Calculated properties

Task: estimate the HSE06 hybrid DFT result for NaAlSn2P4 (I-4).
Answer: calculated least direct gap 1.46 eV

Q: What does r2SCAN meta-GGA give for CsBrF4 (Immm, no. 71)?
A: The energy of formation is -1.8 eV per atom.

Task: estimate the optB86b-vdW result for TiOF2 (P4/mmm, no. 123).
Answer: density 3.00 g/cm³ and energy above competing phases 94 meV/atom
When TiOF2 (cubic, Pm-3m) is measured, the density is 3.09 g/cm³ (X-ray diffraction).

Q: What does r2SCAN+rVV10 give for Li2AcGa (Fm-3m)?
A: The density is 5.81 g/cm³, the cohesive energy is 2.75 eV/atom and the states at Fermi level is 0.211 per eV per atom.

Task: estimate the r2SCAN meta-GGA result for ordered Cd0.5Zn0.5S (P-4m2, no. 115).
Answer: net moment 0.0 μB per atom

Task: estimate the r2SCAN meta-GGA result for ScCd7 (Cmcm).
Answer: energy of formation -0.1 eV per atom

Q: What does r2SCAN meta-GGA give for the Pd-Pt-Cd compound Pd2PtCd (P4/mmm, no. 123)?
A: The density is 13.57 g/cm³, the energy above competing phases is 24 meV/atom, the cohesive energy is 4.01 eV/atom and the states at Fermi level is 0.84 per eV per atom.

Q: What does r2SCAN+rVV10 give for Cs2Ag3BH4 (R3m)?
A: The least plasma energy over polarisations is 0.53 eV, the share of sunlight that a flat surface absorbs is 66 %, the plasmonic quality −ε1/ε2 at 633 nm is 0.27, the reflectance at 633 nm is 41 %, the transmittance of daylight through a film 10 nm thick is 71 % and the contrast of the reflectance between polarisations at 633 nm is 39 points.

Task: estimate the r2SCAN, averaged at 300 K result for scheelite-type ReAgO4.
Answer: mean hole mass 3.65 mₑ

Task: estimate the r2SCAN, averaged at 300 K result for BaGaSbO (R3m).
Answer: mean hole mass 0.43 mₑ

Task: estimate the r2SCAN meta-GGA result for the Pt-Zn-In-Sn compound Pt2ZnIn2Sn (P-4m2, no. 115).
Answer: energy of formation -0.5 eV per atom

Q: What does r2SCAN+rVV10 give for ordered In1.5Al0.5Se3 (Pm, no. 6)?
A: The energy of formation is -0.7 eV per atom.

Task: estimate the time-dependent r2SCAN result for the thorium rhodium boride ThRh3B (Pm-3m, no. 221).
Answer: main peak of electron energy loss by TDDFT 29.8 eV

Task: estimate the HSE06 hybrid DFT result for CdBrCl (Pnma, no. 62).
Answer: calculated least direct gap 3.76 eV

Q: What does r2SCAN meta-GGA give for Ni2Si5P7 (C2, no. 5)?
A: The energy of formation is -0.3 eV per atom.

Q: What does r2SCAN meta-GGA give for CuSeS (P213, no. 198)?
A: The transmittance of daylight through a film 200 nm thick is 7 %.

Q: What does r2SCAN meta-GGA give for CuTlGa3 (P4/nmm)?
A: The density is 7.95 g/cm³, the energy above competing phases is 73 meV/atom, the cohesive energy is 2.89 eV/atom and the states at Fermi level is 0.38 per eV per atom.

Q: What does LDA against the same mixture give for the Sr-Tl compound SrTl3 (Pm-3m, no. 221) (compare: mixture)?
A: The energy in LDA above the mixture of its competing phases is 12 meV per atom.

Task: estimate the HSE06, of the electrons alone, at long wavelengths result for wurtzite GaAs (P63mc).
Answer: birefringence 0.054 and refractive index 3.240
Experimentally, GaAs (zincblende, F-43m) has a refractive index of 3.4 (300 K).

Task: estimate the HSE06 hybrid DFT result for Ga4GeS4 (I-4, no. 82).
Answer: calculated least direct gap 2.85 eV

Task: estimate the G0W0 from r2SCAN (with r2SCAN's spin-orbit coupling added) result for Ga2KH2Te (Cm, no. 8).
Answer: calculated least direct gap by G0W0 with spin-orbit coupling 2.01 eV and calculated excess of the least direct gap over the band gap by G0W0 with spin-orbit coupling 0.00 eV

Task: estimate the r2SCAN meta-GGA result for BiK3OSe3 (R3m, no. 160).
Answer: calculated band gap 1.1 eV

Task: estimate the HSE06 hybrid DFT result for monoclinic NbAlO4.
Answer: calculated band gap 4.7 eV

Task: estimate the r2SCAN meta-GGA result for the samarium indium oxide SmInO3 (P63cm, no. 185).
Answer: density 7.09 g/cm³ and energy above competing phases -15 meV/atom

Q: What does r2SCAN+rVV10 give for Cs3BAs2 (P21/c, no. 14)?
A: The change of the mean refractive index with pressure is 61.93 10⁻³ per GPa, the largest stress-optic coefficient is 70.37 per TPa, the largest acousto-optic figure of merit for longitudinal sound is 247.2 10⁻¹⁵ s³/kg and the largest Brillouin figure n⁷p²/ρv is 2031.7 10⁻⁹ m² s/kg.

Task: estimate the r2SCAN meta-GGA result for the Y-Ni-Pt compound Y3NiPt (R3, no. 146).
Answer: spin polarisation of the current, negative for the minority spin 0.0 %, lowest plasma frequency of any direction 1.53 eV, highest plasma frequency of any direction 1.84 eV, resistivity times mean free path 28.4 10⁻¹⁶ Ω m², resistivity times mean free path, along the best axis 22.8 10⁻¹⁶ Ω m² and resistivity times mean free path, along the worst axis 32.3 10⁻¹⁶ Ω m²

Task: estimate the r2SCAN+rVV10 result for the silver copper gold iodide Ag2CuAuI4 (I-4, no. 82).
Answer: volume 32 Å³ per atom

Task: estimate the r2SCAN+D4 result for LiPH2Se2 (C2/m, no. 12).
Answer: volume 18 Å³ per atom

Q: What does r2SCAN+U give for HgMnO3 (R-3c)?
A: The largest atomic moment is 2.81 μB, the magnetisation is 0.65 T and the lead of parallel spins over the best other order is 8 meV per magnetic atom.

Q: What does rev-vdW-DF2 give for NO2H3F4 (R3, no. 146)?
A: The net moment is 0.0 μB per atom.

Q: What does the Bethe-Salpeter equation (on r2SCAN's bands) give for rhombohedral perovskite TiBaO3?
A: The binding energy of the lowest singlet exciton by the Bethe-Salpeter equation is 0.361 eV, the height of the first bright exciton above the lowest singlet is 35 meV, the separation of the lowest singlet from the first that isn't dark is 35 meV, the total oscillator strength of the first bright exciton is 1.50 per nm³, the best-polarised oscillator strength of the first bright exciton is 2.2 per nm³ and the height of the lowest singlet exciton above the lowest triplet is 44.8 meV.

Task: estimate the HSE06 hybrid DFT result for KHCO3 (P1, no. 1).
Answer: calculated least direct gap 7.02 eV